Calculated properties

crystal  symmetry  theory  result  measured
PtGeSe  Pca21  PBE  crystallographic density Dx 10.09 g/cc; energy relative to competing phases -154 meV/atom; E_coh 4.52 eV per atom  density = 10.52 g/cm³ (orthorhombic, X-ray density)
orthorhombic FeHPO3  Pmn21  r²SCAN+U  crystallographic density Dx 3.01 g/cc  -